{"compound": "aqueous cleavage of the Si-O bond of SiF3-OSO2OH (a cluster model of SiO2 in sulfuric acid) by water (helped by H3PO4)", "system": "3 further explicit waters, etchant at 1 mol/L, associative path", "method": "r2SCAN-D4/SMD//B3LYP-D4", "remark": "this method missed its lab check; the change with temperature is unreliable; a lower path may exist", "log10 of the reaction rate per bond in 1/s from the Eyring equation at 80 °C with 1 M etchant": 8.0, "log10 of the reaction rate per bond in 1/s from the Eyring equation at 160 °C with 1 M etchant": 9.1}
{"compound": "N dangling bond (backed by two Si) near the interface of Si3N4 on the polar faces of Al0.25Ga0.75N", "system": "3.3 Å into the amorphous Si3N4 from interface 1, the metal face, (0001), of Al0.25Ga0.75N against Si3N4", "method": "HISS", "remark": "one site in one model; shallow levels aren't counted; the defect moves or rebonds away from this site", "q(EF = E_VBM), Al0.25Ga0.75N [e]": 1, "q (EF at Al0.25Ga0.75N CBM) [e]": -1}
{"compound": "solid TiBr4", "system": "molecular crystal, space group Pa-3, 8 formula units per primitive cell", "method": "rev-vdW-DF2", "remark": "this method missed its lab check on differences between like compounds; melting and decomposition are ignored; this functional's sublimation energies depend on the pseudopotentials", "decimal logarithm of the saturated vapour pressure in Pa at -50 °C": -0.5, "decimal logarithm of the saturated vapour pressure in Pa at 0 °C": 2.1, "decimal logarithm of the saturated vapour pressure in Pa at 25 °C": 3.1, "decimal logarithm of the saturated vapour pressure in Pa at 50 °C": 3.9, "T_subl at p_sat = 1 Torr [K]": 274}
{"compound": "bare Cu(111)", "system": "bis(ethylcyclopentadienyl)ruthenium adsorbed on a full inhibitor layer of aniline (bound by aniline → C6H6N* + ½ H2; 5.4 per nm²), 1.48 nm² cell", "method": "r2SCAN+rVV10", "remark": "not checked against measurements", "adsorption energy for molecular (undissociated) adsorption, negative if favorable [eV]": -0.47}
{"compound": "W (110), bare", "system": "reaction [C5H14NSi]* + Hf(MeCp)2Me(OMe) → Me* + [C5H14NSi]Hf(MeCp)2(OMe)* (Hf(MeCp)2Me(OMe) = methoxo(methyl)bis(methylcyclopentadienyl)hafnium) at a full inhibitor layer of (dimethylamino)trimethylsilane (bound by SiMe3(NMe2) → SiC5H14N* + ½ H2; 2.0 per nm²), 1.48 nm² cell, gas at 10 Pa", "method": "transition-state theory on r2SCAN+rVV10", "remark": "not checked against measurements; from a constrained structure, not a true saddle; other bonds change too; with estimated vibrations", "log10 of the site-normalised net rate (s⁻¹) at 150 °C, parallel reactions not considered": -21.5, "log10 of the site-normalised net rate (s⁻¹) at 250 °C, parallel reactions not considered": -18.4, "log10 of the site-normalised net rate (s⁻¹) at 350 °C, parallel reactions not considered": -16.4}
{"compound": "diamond-cubic Ge", "space_group": "#227", "system": "point defect N_Ge, at the measured lattice, charge 0, spin 1/2, about C3v symmetry, nucleus: Ge with 1 N at 2.12 Å and 3 Ge at 2.49 to 2.50 Å, with the most spin, mean of 3 alike", "method": "HSE06", "remark": "probably depends on the cell's size; sensitive to the k-mesh; the isotropic part lacks core polarization", "⁷³Ge isotropic HF parameter a [MHz]": -59.6, "anisotropic ⁷³Ge hyperfine coupling constant b (A∥ = a + 2b) [MHz]": -3.12}
{"compound": "amorphous multicomponent oxide with In, Ga and Zn cations in a mole ratio of 4:2:3", "system": "O atom (bonded to 3 In and 1 Zn; 3.50 Å from the defect) at interstitial H (charge -1; as H on metal; nearest metals In at 1.8 Å, Zn at 2.3 Å, In at 2.8 Å, Zn at 3.0 Å and Zn at 3.1 Å)", "method": "r2SCAN", "remark": "not checked against measurements; a learned potential made the glass; usually not the lowest form at this charge; without the cell's charged background, about 0.2 eV higher per unit of positive charge; with the core hole its sign may differ", "initial-state O 1s core-level binding energy shift relative to the O average in the defect-free film [eV]": 0.45, "initial-state contribution to the O 1s binding energy shift, referenced to the same atom with no defect present [eV]": 0.16}
{"compound": "(0001)-oriented wurtzite AlN between shorted (110)-oriented platinum electrodes", "system": "8 cation planes thick, fcc Pt strained to fit the film, abrupt single-domain model, at the interface that the polarization points away from", "method": "r2SCAN+rVV10", "remark": "not checked against measurements; an electrode reconstructed", "interlayer spacing between the last cation layer of the film and the first electrode layer [Å]": 2.45, "electrode rumpling (first atomic layer) [Å]": 0.29, "areal charge density σ of the nearer electrode half from Bader analysis [e/nm²]": 1.44, "average Bader charge per N atom in the film's outermost N layer [e]": -1.97, "greatest out-of-plane protrusion of the film's N atoms past its interfacial cation layer [Å]": 0.54}
{"compound": "the aqueous cleavage of the Ge-O bond of Ge(OH)3-OGe(OH)3 (a cluster model of GeO2) by NH3", "system": "3 further explicit waters, etchant at 1 mol/L, associative path", "method": "r2SCAN-D4/SMD//B3LYP-D4", "remark": "this method missed its lab check", "reactant-complex free energy at 25 °C, referenced to the free reactants [kJ/mol]": -3.3, "G_rel of the 1st TS (forming Ge–N bond, 25 °C, zero at separated reactants) [kJ/mol]": 20.6, "free energy of intermediate 1 (adduct) at 25 °C with respect to the separated reactants [kJ/mol]": -7.6, "G_rel(TS2) at 25 °C (Ge–O bond making, isolated reactants = 0) [kJ/mol]": 22.3, "relative Gibbs energy of the adduct INT2 (25 °C, separated reactants as zero) [kJ/mol]": 12.7, "relative free energy of TS3 (2 H transfers, 25 °C, isolated reactants = 0) [kJ/mol]": 36.1}
{"compound": "cleavage of surface-bound SiN into adsorbed N and Si atoms on the Ni/Si-terminated (111) facet of NiSi", "method": "optB88-vdW//rev-vdW-DF2", "remark": "the same calculation in rev-vdW-DF2 missed its lab check", "Ea from the adsorbed reactant [eV]": 0.84}
{"compound": "gas-phase fragmentation of precursor ion [Si(O)HBr]⁺ to rearranged product ion [Si(O)H]⁺ by neutral loss of Br", "method": "ωB97M-V//ωB97X-D3(BJ)", "remark": "not checked against measurements; the ion is at best metastable", "D(0 K) [eV]": -0.74}
{"compound": "ZnInGaO4", "space_group": "#160", "system": "point defect Ba_In", "method": "DD-RSH-CAM", "remark": "a lower state may be missing; a further charge may be stable; this method missed its lab check", "lowest stable charge state [e]": -1}
{"compound": "gas-phase ion-pair formation e⁻ + B(O)Me → BO⁻ + CH3⁺ + e⁻", "method": "B2GP-PLYP-D3(BJ)//ωB97X-D3(BJ)", "remark": "not checked against measurements", "thermodynamic energy threshold E_thr at 0 K [eV]": 12.17}
{"compound": "zinc and tantalum co-doped GaN, hexagonal BN-like polymorph with planarity enforced, 16.7% and 8.33% of cation sites respectively", "system": "stress-free, one quasi-random Ga36Zn8Ta4N48 cell", "method": "HSE06 on r2SCAN+rVV10 geometries", "remark": "not checked against measurements", "ΔE vs. wurtzite (B4) [meV per formula unit]": 375.0}
{"compound": "gaseous SeH(tBu)", "system": "name: (tert-butyl)hydridoselenium", "method": "ωB97M-V//ωB97X-D3(BJ)", "remark": "not checked against measurements; the ion is at best metastable", "adiabatic electron affinity (AEA) with the anion as a loose complex of fragments [eV]": -0.15}
{"compound": "wz-AlN:Sc (25 at.% of cations) with Sc in unbroken [0001] columns", "system": "stress-free, Al36Sc12N48 cell, lowest unconstrained path found for polarization reversal in 48 formula units", "method": "HSE06 on r2SCAN+rVV10 geometries", "remark": "not checked against measurements", "energy barrier for polarization reversal [meV per formula unit]": 73.4}